Calculated properties

PBEsol ΔSCF on r2SCAN+rVV10 geometries run on bare Co(0001), C atom (in C5MoO5; bonded to O and Mo, and to 2 Co of the surface) of the adsorbed product of the step Mo(CO)6 → Mo(CO)5* + CO*, coverage 1.19 per nm² (remark: its lab check passed, but had no case like this; the product may have lower forms) finished: C 1s core-level binding energy (CLBE, Fermi-level reference, aligned to one measured peak) = 285.63 eV
hybrid DFT (HSE06) run on wurtzite AlN (P63mc), Mg on Al's site next to a vacancy of Al, charge 0, spin 1, about Cs symmetry (remark: the ground state is unsure; may be spin-contaminated) finished: total spin population on the Al atoms = 0.02 electrons, total spin population on the Mg atoms = 0.00 electrons, total spin population on the N atoms = 1.98 electrons
hybrid DFT (HSE06) run on diamond cubic Si (Fd-3m), W on Si's site, charge -1, spin 1/2, about D2d symmetry, nucleus: Si with 4 Si at 2.36 Å, 6.66 Å from the atom with the most spin, mean of 8 alike (remark: the isotropic part lacks core polarization) finished: isotropic hyperfine constant a(²⁹Si) = 1.60 MHz, ²⁹Si anisotropic hyperfine parameter b (with A∥ = a + 2b) = 0.04 MHz
DFT (r2SCAN) run on amorphous In-Ga oxide (In:Ga = 2:1), O atom (bonded to 2 In and 1 Ga; 2.74 Å from the defect) at an O vacancy (charge +2; the missing O was bonded to 2 In and 1 Ga; nearest metals In at 2.2 Å, In at 2.2 Å, Ga at 2.9 Å, In at 3.1 Å and Ga at 3.2 Å) (remark: such values missed their lab check; a learned potential made the glass) finished: oxygen-17 quadrupolar coupling C_Q = 5.22 MHz, EFG asymmetry parameter η = 0.55
RPBE run on Cr diffusion in bulk hcp Ru (remark: the same calculation in r2SCAN missed its lab check) finished: sum of migration energy and any defect formation energy = 4.59 eV
HSE06 on r2SCAN geometries run on amorphous oxide of Ga and Zn in the atomic ratio 2:1, Zn atom (bonded to 5 O and 1 H; to 5 O without the defect; 1.82 Å from the defect) at interstitial H (charge -1; as H on metal; nearest metals Ga at 1.6 Å, Zn at 1.8 Å, Ga at 2.9 Å, Ga at 3.2 Å and Zn at 3.2 Å) (remark: such values missed their lab check; a learned potential made the glass; usually not the lowest form at this charge) finished: ⁶⁷Zn NQCC (C_Q) = -22.3 MHz
LAK on r2SCAN geometries run on amorphous In-Ga oxide (In:Ga = 1:5), O atom (bonded to 3 Ga; 3.57 Å from the defect) at interstitial H (charge -1; as H on metal; nearest metals Ga at 1.6 Å, Ga at 2.3 Å, Ga at 2.4 Å, Ga at 2.8 Å and Ga at 3.0 Å) (remark: such values missed their lab check; a learned potential made the glass; usually not the lowest form at this charge) finished: oxygen-17 quadrupolar coupling C_Q = 4.57 MHz
hybrid DFT (HSE06) run on H interstitial near the interfaces of a ZrO2/SiO2/Si(001) gate stack, 2.1 Å into the amorphous SiO2 from interface 2, the first interface of SiO2 with ZrO2, bonded to 1 O at charge +1, bonded to 1 Zr at charge -1 (remark: one site in one model; this method missed its lab check) finished: effective correlation energy U (negative for negative-U behavior), charge state 0 = -4.26 eV
LAK on r2SCAN geometries run on In2O3 with an amorphous structure, In atom (bonded to 5 O at 2.05 to 2.21 Å), defect-free, quenched sample 6 (remark: such values missed their lab check, which had only other elements; a learned potential made the glass) finished: C_Q(¹¹⁵In) = -179 MHz
optB88-vdW//rev-vdW-DF2 run on the reaction CpH* → (Cp)* + H* on Rh(100) (remark: the same calculation in rev-vdW-DF2 missed its lab check) finished: activation energy (Ea) relative to the adsorbed reactant state = 0.26 eV, transition-state energy referenced to the vapor-phase reactant = -2.27 eV
RPBE on r2SCAN geometries run on NiSi2 (Fm-3m), Pt on Si's site (remark: not checked against measurements; may not be converged with the cell's size) finished: heat of solution of platinum (references: bulk Pt and bulk Si) = -0.88 eV
DFT (LDA) run on ZrO2 (polar orthorhombic Pca2₁) doped with Tm on 6.25% of the cation sublattice and charge-balanced by vacancies on 1.56% of O sites, stress-free, one quasi-random Zr30Tm2O63 cell, lowest unconstrained path found for polarization reversal in 32 formula units (remark: not checked against measurements) finished: ferroelectric switching barrier = 21.7 meV per formula unit